DFT results

Q: What does r²SCAN give for NaPdPb [Fmmm]?
A: The ε_1 at 633 nm is -5.6 and the optical dielectric constant (imaginary part, 633 nm) is 18.

Task: estimate the HSE06 result for PuMgTlBr6 [P-31c, no. 163].
Answer: theoretical electronic band gap 3.28 eV